Simulation summary

Within G0W0 from r2SCAN (with r2SCAN's spin-orbit coupling added), chalcopyrite MgSnAs2 (I-42d) is found to have a theoretical smallest direct gap from G0W0 with spin-orbit coupling of 1.36 eV and a smallest vertical gap minus band gap by single-shot GW including spin-orbit effects of 0.00 eV.
Within G0W0 from r2SCAN (with r2SCAN's spin-orbit coupling added), Ga4AlN5 (I-4m2) is found to have a theoretical smallest direct gap from G0W0 with spin-orbit coupling of 3.74 eV and a smallest vertical gap minus band gap by single-shot GW including spin-orbit effects of 0.00 eV.